Simulation summary

[GLLB-SC] ordered In0.5Ga0.5S (P21/m): computed E_g,dir − E_g (GLLB-SC) = 0.00 eV
[GLLB-SC] Na2Ca5I12 (C2/m): computed E_g,dir − E_g (GLLB-SC) = 0.01 eV
[GLLB-SC] K2IrTlH6 (Fm-3m): computed E_g,dir − E_g (GLLB-SC) = 0.01 eV
[GLLB-SC] KIrTe2 (P-3m1): computed E_g,dir − E_g (GLLB-SC) = 0.26 eV